{"compound": "oxygen on the nitrogen site near the SiO₂/Si₃N₄ interface", "system": "0.4 Å into the amorphous Si3N4 from interface 2, at a site bonded to 3 Si", "method": "TASK", "remark": "one site in one model; shallow levels aren't counted", "stable charge across the gap of amorphous Si3N4 [e]": 1}